DFT results

the reaction SiH3CH3* → SiH2CH3* + H* on Si-terminated NiSi2(111) precovered with 15.6 Ni per nm², 1.15 nm² cell; harmonic transition-state theory on rev-vdW-DF2 (remark: this method missed its lab check on clean surfaces' barriers); log10 of the rate constant of the forward reaction in s⁻¹ at 200 °C: 12.2; log10 of the rate constant of the forward reaction in s⁻¹ at 300 °C: 12.3; log10 of the rate constant of the forward reaction in s⁻¹ at 400 °C: 12.4; base-10 logarithm of the per-site reverse rate constant in s⁻¹ at 300 °C and unit coverages: 12.5; log10 of the reaction probability per incident gas molecule at 300 °C: 0.0
quartz (SiO2) (P3221, #154), complex formed by a Hf substitutional on Si and a F interstitial defect, net magnetization 1 μB (q = 0), 0 μB (q = -1), metastable geometry for q = 0; HSE06 (remark: such values missed their lab check); energy released on relaxing charge state 0 from the equilibrium geometry of charge state -1 to its own: 1.38 eV; Huang–Rhys factor for lattice relaxation after the charge-state change -1 → 0, evaluated in charge state 0: 33; effective vibrational energy ħΩ of the charge 0 state along the 0/-1 configuration coordinate: 34 meV; energy released on relaxing charge state -1 from the equilibrium geometry of charge state 0 to its own: 2.18 eV; Huang–Rhys factor for lattice relaxation after the charge-state change 0 → -1, evaluated in charge state -1: 63; effective vibrational energy ħΩ of the charge -1 state along the 0/-1 configuration coordinate: 30 meV
ZrN (Fm-3m, #225), (110)[1-10] shear loading, all other σij = 0; r2SCAN; min. phonon freq. (10.5% shear strain, small-supercell q-points, excl. Γ acoustic modes, imaginary if < 0): 2.29 THz
α-Al2O3, Pb substitutional on Al, total magnetic moment 0 μB for q = +1 and 1 μB for q = 0; HSE06 (remark: such barriers missed their lab check, and real ones can be far lower); classical activation energy for electron capture at charge +1, from the CC diagram: 0.89 eV; electron capture barrier from Marcus theory (initial charge state +1): 0.98 eV; classical activation energy for hole capture at charge 0, from the CC diagram: 1.62 eV; Eb (Marcus), hole capture, q = 0: 1.14 eV
HfSiO4 (I41/amd, #141), complex formed by a B substitutional on Si and a Si-on-Hf antisite, charge -2, spin 1/2, about Cs symmetry, nucleus: O with 1 Si at 1.60 Å and 1 Hf at 2.17 Å, 2.28 Å from the atom with the most spin; HSE06; isotropic hyperfine interaction with the oxygen-17 nucleus: -115 MHz; ¹⁷O anisotropic hfi parameter (A∥ − a)/2: -8.24 MHz; CQ(¹⁷O): 2.90 MHz; EFG asymmetry parameter η: 0.43; net spin within the atom's Voronoi cell: 0.070 electrons; s contribution to the site's PAW-sphere spin magnetisation: 0.013 electrons
anatase TiO2(001) ALD starting surface with 4.7 terminal hydroxyls (OH) per nm², reaction OH* + AcOH → OAc* + H2O (surface group's replacement), surface cell area 1.28 nm²; ωB97M-V//r2SCAN+rVV10 (remark: not checked against measurements; a higher saddle may lie on the way; the saddle covers only a later part of the step); Ea from the adsorbed state: 0.24 eV; transition state energy with respect to the isolated reactants: -0.62 eV; overall activation energy, largest rise from any state to a later one, with desorption included: 0.76 eV
OH⁻-mediated Si–O bond scission in the SiO2 model cluster Si(OSiH3)2F-OSiH3 in water, associative attack at 1 molar etchant, with 3 more water molecules included explicitly; ωB97M-V/C-PCM//B3LYP-D4 (remark: this method missed its lab check; the change with temperature is unreliable); common logarithm of the transition-state theory (TST) rate per bond per second in 1 molar etchant at 80 °C: 5.7
fully OH-capped Si(111) (1:1 ratio of OH to top-layer Si), etch step (*Si)3Si(OH) + HF(g) + H2O(g) → (*Si)3SiF + H2O(g) + H2O(g) (HF replacing OH, with H2O as the proton's relay), 1.15 nm² supercell; transition-state theory on r2SCAN+rVV10 (remark: this method missed its lab check on barriers; a higher saddle may lie on the way; the products lie above the transition state); decadic logarithm of the barrier-crossing rate constant in s⁻¹ from the adsorbed state at 25 °C: -3.0; decadic logarithm of the barrier-crossing rate constant in s⁻¹ from the adsorbed state at 250 °C: 3.7; decadic logarithm of the barrier-crossing rate constant in s⁻¹ from the adsorbed state at 600 °C: 7.3
In-Zn-O in the amorphous phase (In:Zn at. ratio 1:2), Zn atom (bonded to 3 O; to 4 O without the defect; 3.69 Å from the defect) at an O vacancy holding one H (charge -1; as H on metal; the missing O was bonded to 4 Zn; nearest metals Zn at 1.7 Å, Zn at 1.8 Å, Zn at 2.3 Å, Zn at 3.2 Å and Zn at 3.4 Å); HSE06 on r2SCAN geometries (remark: such values missed their lab check; a learned potential made the glass; it may ionize in a larger cell; metals trap two of the electrons, and in HSE06 such forms are almost never as stable as charge +1; includes a lasting rearrangement of the glass); QCC C_Q for Zn-67: 45.2 MHz
HF* → F* + H* elementary step on the (112) facet of tetragonal MoSi2 (Si termination, 16.9 F/nm² precoverage), 1.24 nm² surface supercell; harmonic transition-state theory on optB88-vdW//rev-vdW-DF2 (remark: the same calculation in rev-vdW-DF2 missed its lab check on clean surfaces' barriers; the layer has a lower arrangement that the search missed; the barrier may be too high, as the path starts above the reactants' lowest state; the surface itself rearranges; the layer rearranges into a higher form than its reference, and a lower one may exist; may include a further rebuilding of the surface); log10 of the reactive sticking coefficient at 300 °C, neglecting site blocking by the layer: -9.9
amorphous In-Ga-Zn-O (In:Ga:Zn = 2:1:3), In atom (bonded to 5 O; 3.51 Å from the defect) at interstitial H (charge -1; as a hydroxyl; nearest metals Zn at 2.3 Å, Zn at 2.3 Å, Zn at 2.5 Å, Zn at 2.6 Å and Zn at 2.8 Å); r2SCAN (remark: such values missed their lab check, which had only other elements; a learned potential made the glass; metals trap two of the electrons, and in HSE06 such forms are almost never as stable as charge +1; includes a lasting rearrangement of the glass); ¹¹⁵In quadrupolar coupling constant C_Q: 212 MHz; EFG asymmetry parameter η: 0.29
NaCl-type GaN with 4.17% Sr and 4.17% Ti substitution on the cation sublattice, relaxed lattice parameters and positions (zero stress), one Ga44Sr2Ti2N48 SQS, no configurational averaging; HSE06 on r2SCAN+rVV10 geometries (remark: not checked against measurements); VBO vs. wurtzite phase, anion-site alignment: 0.06 eV; LUMO level relative to the wurtzite phase's LUMO, aligned at the anions: -1.11 eV